DFT-PBEsol run on TaTiSi2 (space group P21/m) finished: density of states within about 0.2 eV of the Fermi level = 0.530 states/eV per atom